Computed values

r2SCAN+rVV10 run on orthorhombic BiAuSCl₂ (space group Cmcm, #63) finished: mass per unit volume = 7.06 g cm⁻³, formation energy with respect to competing phases = 67 meV per atom, E_coh = 3.10 eV per atom